When a free-standing (101) film of 6 cation layers cut from tetragonal (P42/nmc) Hf0.5Zr0.5O2 (indexed on a 3.6 × 3.6 × 5.2 Å cell, Hf and Zr in alternate planes, bare, doped with 2 Sc for Hf and 1 O vacancy per 45 Å² cell, dopants in the outermost cation layer) is calculated with PBEsol on r2SCAN+rVV10 geometries (remark: the same calculation in r2SCAN+rVV10 missed its lab check; the doped film is only metastable; the doped film is only metastable with the dopants in the middle; includes a rearrangement of a face with the dopants in the middle), the segregation energy from the film's middle (negative if favorable) is -0.476 eV per Sc.

We ran LDA on r2SCAN+rVV10 geometries on a free-standing ZrO2 slab (parent phase: polar orthorhombic Pca21, orientation: (001), cation layers: 6) (polar axis c, 1×2 cell, with 2 × (OH⁻ added on the positive face and H⁺ added on the negative face), doped with 2 Sc for Zr and 1 O vacancy per 53 Å² cell, dopants in the outermost cation layer at the polarization's negative face) (remark: the same calculation in r2SCAN+rVV10 missed its lab check; the doped film is only metastable with the dopants in the middle; includes a lasting rearrangement of the host with the dopants in the middle; includes a rearrangement of a face with the dopants in the middle) and found that its segregation energy from the film's middle (negative if favorable) is -0.477 eV per Sc.